Simulation summary

With r²SCAN+rVV10, we obtain for La3NiInSbS6 (P1) (well-separated dopants) (remark: doubtful: the reference from which the result counts may be unsound) a pair interaction energy E_int (negative values indicate attraction) of -1.573 eV.
Calculations on Ba3Sr2Ca (Pm) with HSE yield a formation energy from the elements of 0.02 eV/atom.
Calculations on a Fe-on-Rh substitution in NbRhNi4 (F-43m) (1 in every 4 substituted) with GGA-PBEsol yield a mean density of states in a window of roughly ±0.4 eV centred on EF of 1.149 states/eV per atom, a spin polarization near the Fermi level of -19.01 %, a total magnetic moment per cell of 5.295 μ_B and a highest spin magnetic moment among all atomic sites of 2.800 μ_B.
With WC, we obtain for neutral Ta on the Na site (4-fold site) in NaTaO3 (sodium tantalate) (Cmcm) (40-atom host supercell, chemical potentials taken from the elemental phases) (remark: doubtful: it includes the strain energy of another functional's geometry) an E_form of 4.23 eV.
Calculations on a FrSeO2F(010) slab (P21/m) (16.5 Å thin film) with BEEF-vdW (remark: doubtful: it includes the strain energy of another functional's geometry) yield a surface energy of 0.22 J/m².
With r²SCAN+SOC, we obtain for the (100) surface of CaCu2GaGe (Imm2) (12.0 Å film) a mean density of states in a window of roughly ±0.2 eV centred on EF of 0.315 states/eV per atom.
With r²SCAN, we obtain for an Y5Sc4Rh4(101) slab (I4/m) (3.9 Å thin film) a vacuum work function of 2.95 eV.
Calculations on a Tl-on-In substitution (11-fold site) in Pd2In3 (P-3m1) (1 in every 27 substituted) with HSE yield a mean density of states in a window of roughly ±0.4 eV centred on EF of 0.226 states/eV per atom.